TiTa3Nb2C3 (P3m1) / DFT-LDA / heat of formation: -0.6 eV atom⁻¹
Sr5LaMg2Ag4 (No. 139) / rMS-RPBEl (remark: doubtful: it includes the strain energy of another functional's geometry) / heat of formation: -0.1 eV atom⁻¹
Hg3SSe2 (No. 36) / SOGGA11 / heat of formation: -0.2 eV atom⁻¹
SrSiN2 (No. 122) / DFT-LDA / heat of formation: -1.5 eV atom⁻¹
Ca3Nb2O8 (No. 12) / r²SCAN / heat of formation: -3.1 eV atom⁻¹
beta-Ga2Se3 (Cc) / PET-OMat-S (machine-learned potential) / heat of formation: -0.6 eV atom⁻¹; vs lab value: Ga2Se3 (phase not stated): formation enthalpy = -406 kJ/mol
Nb7MoC4 (P3m1) / r²SCAN+D3(BJ)-ATM / heat of formation: -0.6 eV atom⁻¹
ZrTiMoPd (No. 216) / r²SCAN+D3(BJ)-ATM / heat of formation: -0.3 eV atom⁻¹
Hf4SiP (I422) / GGA-PBEsol / heat of formation: -0.9 eV atom⁻¹
Ge7STe6 (R-3m) / MACE-MPA-0 (machine-learned potential) / heat of formation: -0.1 eV atom⁻¹
GeNbSi2C3Sn (No. 8) / PET-MAD-S 1.6 (machine-learned potential) / heat of formation: 0.3 eV atom⁻¹
Mg4GaNbO8 (No. 216) / DFT-LDA (remark: doubtful: it includes the strain energy of another functional's geometry) / heat of formation: -2.9 eV atom⁻¹
LaCuRhGe2 (No. 119) / r²SCAN+rVV10 / heat of formation: -0.7 eV atom⁻¹
LaIr (No. 166) / MS-PBEl / heat of formation: -0.6 eV atom⁻¹
Y2SSe2 (No. 166) / r²SCAN (remark: doubtful: it includes the strain energy of another functional's geometry) / heat of formation: -2.2 eV atom⁻¹
ScRhCuMg (No. 216) / HSE / heat of formation: -0.6 eV atom⁻¹